{"formula": "MgHf2C", "sg": "R-3m", "case": "(11-20) surface, 6.5 Å film", "xc": "HSE06 hybrid DFT", "near-Fermi-level density of states (DOS, window half-width ≈ 0.2 eV) [states/eV per atom]": 0.652}
{"formula": "AuAl", "sg": "Pnma", "case": "(100) surface, 12.4 Å film", "xc": "GGA-PBEsol", "remark": "doubtful", "near-Fermi-level density of states (DOS, window half-width ≈ 0.2 eV) [states/eV per atom]": 0.378}
{"formula": "Pd6ZnIn5 (010)", "sg": "No. 12", "case": "film thickness 20.5 Å", "xc": "HISS", "near-Fermi-level density of states (DOS, window half-width ≈ 0.2 eV) [states/eV per atom]": 0.287}
{"formula": "MoIr2Co", "sg": "No. 139", "xc": "GGA-PBEsol", "near-Fermi-level density of states (DOS, window half-width ≈ 0.2 eV) [states/eV per atom]": 0.935, "mean carrier speed at the Fermi energy [10⁵ m/s]": 3.665, "spin polarization near the Fermi level [%]": -9.10, "G_VRH [GPa]": 174.3, "E_VRH [GPa]": 441.5, "C11 [GPa]": 480.8}
{"formula": "CaAuZn3", "sg": "Cmcm", "case": "(110) surface, 15.3 Å film", "xc": "r2SCAN meta-GGA", "near-Fermi-level density of states (DOS, window half-width ≈ 0.2 eV) [states/eV per atom]": 0.436}
{"formula": "Ga5N2P2Sb", "sg": "R3m", "xc": "BEEF-vdW", "remark": "doubtful", "near-Fermi-level density of states (DOS, window half-width ≈ 0.2 eV) [states/eV per atom]": 0.167}
{"formula": "Ba5Ca", "sg": "P4/mmm", "case": "(110) surface, 10.3 Å film", "xc": "HSE06 hybrid DFT", "near-Fermi-level density of states (DOS, window half-width ≈ 0.2 eV) [states/eV per atom]": 1.127}
{"formula": "Zr2AgAl2 (100)", "sg": "No. 127", "case": "film thickness 13.2 Å", "xc": "HSE06 hybrid DFT", "near-Fermi-level density of states (DOS, window half-width ≈ 0.2 eV) [states/eV per atom]": 0.389}
{"formula": "V2CrS6", "sg": "No. 12", "case": "sheet, 1L", "xc": "r²SCAN+D3(BJ)", "near-Fermi-level density of states (DOS, window half-width ≈ 0.2 eV) [states/eV per atom]": 0.440, "spin polarization near the Fermi level [%]": 85.52, "maximum site-projected spin moment [μ_B]": 2.595}
{"formula": "SrCa2Pd2", "sg": "P4/mbm", "case": "(100) surface, 15.8 Å film", "xc": "HSE06 hybrid DFT", "near-Fermi-level density of states (DOS, window half-width ≈ 0.2 eV) [states/eV per atom]": 0.290}
{"formula": "Nb4SnC2S (11-20)", "sg": "No. 187", "case": "film thickness 4.9 Å", "xc": "HSE06 hybrid DFT", "near-Fermi-level density of states (DOS, window half-width ≈ 0.2 eV) [states/eV per atom]": 0.395}
{"formula": "LaRuIn4", "case": "(001) film, about 15 Å thick (on the ordered crystal's own axes)", "xc": "HSE06 hybrid DFT", "remark": "doubtful: the average over energy may be far from the value at the Fermi level itself, and can even change the other way", "near-Fermi-level density of states (DOS, window half-width ≈ 0.2 eV) [states/eV per atom]": 0.368}
{"formula": "CoCu5Sn6 (11-20)", "sg": "No. 148", "case": "film thickness 7.0 Å", "xc": "DFT-LDA", "near-Fermi-level density of states (DOS, window half-width ≈ 0.2 eV) [states/eV per atom]": 0.612}
{"formula": "Nb2FePd (110)", "sg": "No. 123", "case": "film thickness 4.0 Å", "xc": "r2SCAN meta-GGA", "near-Fermi-level density of states (DOS, window half-width ≈ 0.2 eV) [states/eV per atom]": 0.930}
{"formula": "Mg2Pd2In3", "sg": "C2/m", "case": "(100) surface, 13.7 Å film", "xc": "vdW-DF-cx", "remark": "doubtful", "near-Fermi-level density of states (DOS, window half-width ≈ 0.2 eV) [states/eV per atom]": 0.481}
{"formula": "Rh2ZnB (110)", "sg": "No. 63", "case": "film thickness 8.4 Å", "xc": "r2SCAN meta-GGA", "near-Fermi-level density of states (DOS, window half-width ≈ 0.2 eV) [states/eV per atom]": 0.401}
{"formula": "BaCo2Ga5 (100)", "sg": "No. 71", "case": "film thickness 6.1 Å", "xc": "GGA-PBEsol", "near-Fermi-level density of states (DOS, window half-width ≈ 0.2 eV) [states/eV per atom]": 0.632}
{"formula": "LaPtAuSi2", "sg": "P4/nmm", "case": "(100) surface, 12.9 Å film", "xc": "HISS+SOC", "near-Fermi-level density of states (DOS, window half-width ≈ 0.2 eV) [states/eV per atom]": 0.352}
{"formula": "Co2Pt (110)", "sg": "No. 139", "case": "film thickness 3.7 Å", "xc": "BEEF-vdW", "near-Fermi-level density of states (DOS, window half-width ≈ 0.2 eV) [states/eV per atom]": 1.200, "spin polarization near the Fermi level [%]": -69.38, "maximum site-projected spin moment [μ_B]": 1.930}
{"formula": "Zr2VN2 (110)", "sg": "No. 12", "case": "film thickness 8.2 Å", "xc": "DFT-LDA", "near-Fermi-level density of states (DOS, window half-width ≈ 0.2 eV) [states/eV per atom]": 0.646}
{"formula": "Ca2Pd2Cu", "sg": "No. 71", "xc": "HISS", "near-Fermi-level density of states (DOS, window half-width ≈ 0.2 eV) [states/eV per atom]": 0.251}
{"formula": "CsCl-type CaPd (110)", "case": "film thickness 9.8 Å", "xc": "HISS", "near-Fermi-level density of states (DOS, window half-width ≈ 0.2 eV) [states/eV per atom]": 0.359}
{"formula": "Co2PdAl3", "sg": "No. 123", "xc": "r²SCAN+rVV10", "near-Fermi-level density of states (DOS, window half-width ≈ 0.2 eV) [states/eV per atom]": 0.294}
{"formula": "RhPd4Ni4 (100)", "sg": "No. 139", "case": "film thickness 7.9 Å", "xc": "GGA-PBEsol", "near-Fermi-level density of states (DOS, window half-width ≈ 0.2 eV) [states/eV per atom]": 1.419, "spin polarization near the Fermi level [%]": -54.40, "maximum site-projected spin moment [μ_B]": 0.951}